r²SCAN gives LaYIn₂O₆ (Pmn2₁) a mean Y–neighbor distance (8 nearest neighbors) of 2.520 Å.